Formula  Functional  Remark  Result
P63mc MoN(10-10) on I4/mmm Ba2SnO4(001)  r²SCAN+rVV10  this method failed a lab check: work of separation  interface separation energy 0.832 J/m2
PbSb2O6(11-20) covered by NiF2(101)  r²SCAN+rVV10  -  interface separation energy 1.01 J/m2; shortest interfacial contact distance 2.00 Å; interfacial dipole energy 0.497 eV
WSe2(0001) covered by InAs(110), lattice match 2  r²SCAN+rVV10  -  interface separation energy 0.247 J/m2; shortest interfacial contact distance 3.31 Å; interfacial dipole energy 0.0655 eV
Fddd Ag2SO4(001) on Fm-3m CaF2(111)  r²SCAN+rVV10  -  interface separation energy 0.552 J/m2; shortest interfacial contact distance 2.25 Å; interfacial dipole energy 0.612 eV
P-6m2 WC(10-10) on Fm-3m Co2MnSi(111)  r²SCAN+rVV10  -  interface separation energy 4.98 J/m2; shortest interfacial contact distance 1.83 Å; work function of the film minus that of the substrate 1.63 eV
Cu(111) covered by Ta3B2(100)  r²SCAN+rVV10  -  interface separation energy 3.60 J/m2; shortest interfacial contact distance 2.13 Å; work function of the film minus that of the substrate -0.643 eV
HoAuSn(110) covered by NbC(100)  r²SCAN+rVV10  this method failed a lab check: work of separation  interface separation energy 1.86 J/m2
NiSi(011) covered by W2C(111)  r²SCAN+rVV10  -  interface separation energy 4.02 J/m2; shortest interfacial contact distance 1.95 Å; work function of the film minus that of the substrate -0.357 eV
YCuS2(100) covered by CaS(100)  r²SCAN+rVV10  -  interface separation energy 0.616 J/m2; shortest interfacial contact distance 2.65 Å; interfacial dipole energy -1.49 eV
cubic TaN(100) covered by LaPd3(100), lattice match 2  r²SCAN+rVV10  -  interface separation energy 2.68 J/m2; shortest interfacial contact distance 2.21 Å; work function of the film minus that of the substrate 1.80 eV
YCuO2(11-20) covered by PbZrO3(001)  r²SCAN+rVV10  -  interface separation energy 1.85 J/m2; shortest interfacial contact distance 2.24 Å; interfacial dipole energy 0.0766 eV
RbNdSe2(0001) covered by KLaO2(0001)  r²SCAN+rVV10  -  interface separation energy 0.969 J/m2; shortest interfacial contact distance 2.70 Å; interfacial dipole energy -0.187 eV
ilmenite-type CaSnO3(0001) covered by WS2(0001)  r²SCAN+rVV10  -  interface separation energy 0.452 J/m2; shortest interfacial contact distance 3.08 Å; interfacial dipole energy 0.693 eV
MgNb2O6(100) covered by Nb(110)  r²SCAN+rVV10  this method failed a lab check: work of separation  interface separation energy 2.57 J/m2
Pnma Ir3Si4(100) on Immm V3B4(001), fit 2  r²SCAN+rVV10  -  interface separation energy 4.73 J/m2; shortest interfacial contact distance 2.07 Å; work function of the film minus that of the substrate 0.537 eV
ZnSb2O6(100) covered by MgWO4(010)  r²SCAN+rVV10  -  interface separation energy 0.787 J/m2; shortest interfacial contact distance 2.02 Å; interfacial dipole energy -0.764 eV
rhombohedral BaTiO3(11-20) covered by NiAl(110), lattice match 2  r²SCAN+rVV10  this method failed a lab check: work of separation  interface separation energy 1.23 J/m2
ZnGeP2(100) covered by BaHI(001)  r²SCAN+rVV10  -  interface separation energy 0.270 J/m2; shortest interfacial contact distance 3.19 Å; interfacial dipole energy -0.0541 eV
WC(10-10) covered by TmMg(100), lattice match 2  r²SCAN+rVV10  -  interface separation energy 3.88 J/m2; shortest interfacial contact distance 2.23 Å; work function of the film minus that of the substrate -2.36 eV
TiN(001) on HfO2(110) (polar orthorhombic hafnia structure)  r²SCAN+rVV10  this method failed a lab check: a work of adhesion's change between two substrates  work of interfacial separation per unit area 1.56 J/m2; work of adhesion Wad (at most 2γ_metal) 1.56 J/m2; wetting angle θ 97.2 °
CeO2(110) covered by ZnSe(110)  r²SCAN+rVV10  -  interface separation energy 1.11 J/m2; shortest interfacial contact distance 1.96 Å; interfacial dipole energy 2.37 eV
tetragonal BaTiO3(100) covered by KO(010)  r²SCAN+rVV10  -  interface separation energy 1.63 J/m2; shortest interfacial contact distance 1.98 Å; interfacial dipole energy -3.33 eV
PtTe2(0001) covered by TaN(10-10) (P-6m2)  r²SCAN+rVV10  -  interface separation energy 0.482 J/m2; shortest interfacial contact distance 3.07 Å; work function of the film minus that of the substrate 0.958 eV
Cu2ZnGeS4(110) covered by Mg2V2O7(001)  r²SCAN+rVV10  -  interface separation energy 0.413 J/m2; shortest interfacial contact distance 1.98 Å; interfacial dipole energy -0.548 eV
Fm-3m Rb2O(110) on Ia-3 Mg3P2(110)  r²SCAN+rVV10  -  interface separation energy 1.29 J/m2; shortest interfacial contact distance 1.86 Å; interfacial dipole energy -2.66 eV
AlSb(110) covered by GaSb(110)  r²SCAN+rVV10  -  interface separation energy 1.44 J/m2; shortest interfacial contact distance 2.65 Å; interfacial dipole energy 0.0342 eV
F-43m InP(110) on I4/mmm Na4OI2(001)  r²SCAN+rVV10  -  interface separation energy 0.195 J/m2; shortest interfacial contact distance 3.24 Å; interfacial dipole energy 0.484 eV
F-43m CdTe(111)B on P-421m BaTe3(101), fit 3  r²SCAN+rVV10  -  interface separation energy 0.582 J/m2; shortest interfacial contact distance 2.77 Å; interfacial dipole energy 1.08 eV
SrHCl(001) covered by GaP(110)  r²SCAN+rVV10  -  interface separation energy 0.184 J/m2; shortest interfacial contact distance 3.27 Å; interfacial dipole energy 0.0997 eV
MoMnTeO6 in bilayer form  r²SCAN+rVV10  -  separation work 0.537 J/m2; shear stiffness 44.0 GPa/nm; interlayer gap measured between outermost atom centers 1.25 Å
hexagonal GaN(11-20) covered by CsAgO(110)  r²SCAN+rVV10  -  interface separation energy 0.586 J/m2; shortest interfacial contact distance 1.90 Å; interfacial dipole energy -2.27 eV
BeSe(110) covered by ferroelectric orthorhombic ZrO2(110)  r²SCAN+rVV10  -  interface separation energy 1.68 J/m2; shortest interfacial contact distance 1.60 Å; interfacial dipole energy -3.25 eV